Calculated properties

GaB4As3Sb2 (space group R3m) / GGA-PBEsol / enthalpy of formation: 0.2 eV per atom
Nb4CN3 (space group Pmm2) / GGA-PBEsol / lowest q = 0 optical phonon frequency ν_opt (minus sign if imaginary): 210.9 cm^-1 / total EPC strength λ: 0.211 / electron MFP at room temperature: 8.813 nm
ordered CdS0.4Se0.2Te0.4 (space group R3m) / DFT-LDA / enthalpy of formation: -0.5 eV per atom
ordered Ba0.5Ca0.5NiRuGe2 (space group C222) / MACE-MPA-0 (machine-learned potential) / v_t (polycrystal): 2.229 km s⁻¹ / elastic-constant Debye temperature T_D: 276.1 K
Nb3Te2 (space group I4/mmm), biaxially strained by -2% in the (001) plane / r2SCAN+D3(BJ) / DOS within ~0.2 eV of E_F: 0.423 states/eV per atom / E_strained − E_unstrained: 15.34 meV atom⁻¹ / avg. in-plane stress (+ = tension): -5.709 GPa
Ga4NAs2P (space group I-42m) / PET-OMat-S (machine-learned potential) / mean atomic volume: 19 Å^3/atom
NiC2N2SeS (space group Cm) / vdW-DF2 / net magnetic moment μ: 0.3 μB per atom
NiRhNb6 (space group Pm-3) / r2SCAN+rVV10 / DOS within ~0.2 eV of E_F: 0.754 states/eV per atom